Calculated properties

Q: What does optB88-vdW//rev-vdW-DF2 give for the reaction Mo((CH3)3CN)2(N(CH3)2)* → Mo((CH3)3CN)(N(CH3)2)* + (CH3)3CN* on Mo(111) (remark: this method puts whole depositions too far uphill)?
A: The reaction energy with each species adsorbed separately is -0.43 eV.

Task: estimate the r²SCAN-D4//ωB97X-D3(BJ) result for the gas-phase dissociative electron attachment e⁻ + RuF2Cl2 → RuF2Cl + Cl⁻ (remark: not checked against measurements; a ground state's spin is unsure).
Answer: thermochemical threshold Eth(0 K) -1.07 eV

Q: What does transition-state theory on optB88-vdW//r²SCAN+rVV10 give for the reaction Ta(NMe2)5 → Ta(NMe2)4* + NMe2* (Ta(NMe2)5 = pentakis(dimethylamido)tantalum) on amorphous Al₂O₃ with 7.2×10¹⁴ OH/cm² (1.11 nm² cell, gas at 10 Pa) (remark: r2SCAN+rVV10 missed its lab check on sticking probabilities; a higher saddle may lie on the way; a lower path may exist; crowded by its periodic images; includes a rearrangement of the surface; one patch of a glass that a learned potential made; other bonds change too; the slab has a lower form; with estimated vibrations)?
A: The log k (base 10, k in s⁻¹) for the surface reaction from the adsorbed state at 250 °C is -11.8.

Q: What does HSE06 on r²SCAN+rVV10 geometries give for hexagonal 4H-SrHfO₃ (stress-free) (remark: not checked against measurements; the 4H hexagonal cell's phonons weren't tested)?
A: The energy relative to perovskite is 600.1 meV per formula unit.

Q: What does HSE06 + transition-state theory with a kT/h prefactor give for a threefold-coordinated Si with two O and one Si neighbours and an unpaired dangling bond, near the SiO₂/Si(001) interface (model 2) (0.9 Å into the amorphous SiO2 from interface 1, total charge 0, reaction: Si-H + H2O → Si-OH + H2) (remark: one path at one site in one model; not checked against measurements)?
A: The log10 kf (kf in s⁻¹, ZPE-corrected) at 125 °C is -5.0 and the log10 kf (kf in s⁻¹, ZPE-corrected) at 400 °C is 2.5.

Q: What does DFT-HSE06 give for Sbᵢ diffusion in 4H-silicon carbide (path: the lowest for long-range travel within one plane, charge +3) (remark: a rival form or path lies close; not checked against measurements)?
A: The ΔVm (> 0 if the migration barrier rises under compression) is 1.8 Å^3, the strain derivative of the migration barrier for biaxial strain in the (001) plane (tensile positive) is -110 meV/%, the minimum strain derivative of the migration barrier over orientations, uniaxial stress along [100] (tensile strain positive) is -94 meV/% and the max. dE_m/dε over orientations (uniaxial stress ∥ [100], tensile ε > 0) is 58 meV/%.

Q: What does DFT-PBEsol give for Cl migration by the interstitial mechanism in wurtzite GaN (P63mc) (path: the lowest for long-range travel within one plane, charge -1) (remark: a rival form or path lies close; not checked against measurements)?
A: The lowest eigenvalue of the saddle-point elastic dipole tensor relative to the orientation-averaged ground state (positive for lattice expansion) is 1.2 eV, the intermediate principal value of the saddle-point elastic dipole tensor relative to the orientation-averaged ground state (positive = expansive) is 6.5 eV and the largest principal value of the saddle-point elastic dipole tensor relative to the orientationally averaged ground-state dipole tensor (positive for lattice expansion) is 9.6 eV.

Q: What does r²SCAN-D4//ωB97X-D3(BJ) give for the gas-phase electron–AlI₃ collision process yielding the AlI₂⁺ fragment ion, a neutral I atom and 2 free electrons (remark: not checked against measurements)?
A: The thermochemical threshold Eth(0 K) is 10.54 eV.

Task: estimate the r²SCAN+rVV10 result for wurtzite AlN alloyed with Ca and Hf at 25% and 25% of the cation sites, respectively (stress-free, one quasi-random Al24Ca12Hf12N48 cell).
Answer: mean Z* of N normal to the c axis -2.76 e and mean Z*zz of N (z ∥ c) -2.91 e

Task: estimate the ωB97X-D3(BJ) result for gaseous HfCl3(O2CH)⁻ (doublet, anion of: trichloro(formato)hafnium).
Answer: zero-point vibrational energy 0.725 eV, lowest normal-mode frequency (harmonic) 28 1/cm and harmonic wavenumber of the highest-frequency mode 3021 1/cm

Q: What does r²SCAN+rVV10//rev-vdW-DF2 give for PdAl(100) (P2₁3) (outer planes as cut: AlPd/AlPd/Al/Pd at depths of 0.0/1.5/2.4/2.5 Å) (remark: not checked against measurements)?
A: The γ_surf is 2.4 J m-2.

Task: estimate the r²SCAN-D4//ωB97X-D3(BJ) result for gaseous SiI (name: iodosilylidyne radical) (remark: not checked against measurements).
Answer: vertical ionization energy 7.39 eV, vertical electron affinity EA_v 1.43 eV, EA (adiabatic) 1.62 eV and VDE of the anion 1.71 eV

Task: estimate the harmonic transition-state theory on RPBE//rev-vdW-DF2 result for the reaction Ti(NH2)CpCl3* → Ti(NH2)CpCl2* + Cl* on N/Ti-terminated TiN(100).
Answer: log10 of the forward rate constant in s⁻¹ at 200 °C 6.7, log10 of the forward rate constant in s⁻¹ at 300 °C 7.8, log10 of the forward rate constant in s⁻¹ at 400 °C 8.7 and log10(k_rev/s⁻¹) at 300 °C, per site at unit coverages 10.3

Q: What does RPBE//rev-vdW-DF2 give for the surface reaction cyclo[CH(CH₂CH₃)CH₂CH₂CH₂CH₂](ads) → cyclo[C(CH₂CH₃)CH₂CH₂CH₂CH₂](ads) + H(ads) on Ru(0001) (remark: the reactant is unbound in this method, so this means little)?
A: The activation energy (Ea) relative to the adsorbed reactant state is 1.33 eV.

Q: What does DFT-r2SCAN give for an O atom (bonded to 2 In, 1 Ga and 1 Zn; 3.55 Å from the defect) at interstitial H (charge +1; as a hydroxyl; nearest metals Zn at 2.4 Å, In at 2.5 Å, Zn at 2.6 Å, In at 2.7 Å and Ga at 3.0 Å) in amorphous 4:2:3 indium-gallium-zinc oxide (remark: such values missed their lab check; a learned potential made the glass)?
A: The ¹⁷O C_Q is 2.36 MHz and the ηQ is 0.31.

Task: estimate the B2GP-PLYP-D3(BJ)//ωB97X-D3(BJ) result for the gas-phase dissociative electron attachment e⁻ + PMe2(NEt2) → PMe(NEt2) + CH3⁻ (remark: not checked against measurements).
Answer: thermochemical threshold Eth(0 K) 2.89 eV